First-principles data

| Crystal | System | Method | Remark | Result |
|---|---|---|---|---|
| a-SiO₂ terminated by OH at an areal density of 4.1 nm⁻² | band of the C-H stretch of CH2 bonded to C and N (the higher in wavenumber of 2 such; one mode per cell) at the reacting site after the step O-H* + O-Hf(NEtMe)3* → (O)2Hf(NEtMe)2* + HNEtMe (earlier: Hf(NEtMe)4 binds at O-H and loses NEtMe as HNEtMe), computational cell 1.5 nm² in area | r2SCAN+rVV10 | one small patch, and a learned potential made the glass; the product may have lower forms | mean bond distance of the stretching bonds 1.095 Å; interatomic force constant along the bond axis, from the Cartesian Hessian 29.1 eV/Å² |
| silicon (001) (clean, 2x1 reconstruction) | band of the Si-Si stretch of SiH2 bonded to two Si (mixed with the motion of the slab's own bonds; the lower in wavenumber of 2 such; one mode per cell) at the reacting site after the step SiH2(g) → SiH2* (at the two atoms of one dimer (bare Si and bare Si)), computational cell 2.4 nm² in area | rev-vdW-DF2 | the product may have lower forms | mean bond distance of the stretching bonds 2.337 Å |